DFT results

BiIn in P6_3mc by HSE12s (remark: doubtful: it includes the strain energy of another functional's geometry) => total energy with respect to the P4/nmm structure -42.69 meV atom⁻¹
WAl in Pm-3m by optB88-vdW (remark: doubtful: it includes the strain energy of another functional's geometry) => total energy with respect to the P4/nmm structure 447.0 meV atom⁻¹